[DFT (r2SCAN)] HfTiN2 in P4/mmm: volume per atom = 10.7 Å3/atom